ScOsGe [P-62m, hexagonal], 189Os Mössbauer spectrum by r²SCAN -> Os isomer shift relative to a ¹⁸⁹Ir source 0.44 mm/s
SrIn6Sn2 [P-3m1, trigonal] by r²SCAN -> abs. cross section per particle volume (small sphere in water, 400–700 nm) 7.0 μm²/μm³, abs. cross section per particle volume (small sphere in water, 700–1350 nm) 1.8 μm²/μm³
Ba2BiAs [Cmcm, orthorhombic] by r2SCAN+rVV10 -> free-carrier plasma frequency 0.66 eV, r.m.s. Fermi speed 2.47 ×10⁵ m/s, interconnect figure of merit ρλ 315 ×10⁻¹⁶ Ω m², minimum unscreened plasma frequency 0.61 eV, largest principal plasma frequency 0.71 eV, best-axis ρλ 301 ×10⁻¹⁶ Ω m²
NbMnFe4 [F-43m, cubic] by r²SCAN -> magnetisation μ_0M 1.76 T, spin polarization at the Fermi level -5 %